Y4Co4InGa (P4/m) was studied in r²SCAN (remark: doubtful: it relaxed to a cell whose proportions differ from the given one's by over 8%), where its ΔH_mix relative to Y₂Co₂In (P4/mbm) and Y₂Co₂Ga (P4/mbm) equals -0.434 meV per atom, its Poisson's ratio νH in the Hill approximation equals 0.295, its longitudinal sound speed in the polycrystalline material equals 4.281 km s⁻¹, its transverse sound velocity vt of the polycrystalline aggregate equals 2.309 km s⁻¹ and its θD from elastic constants equals 283.1 K.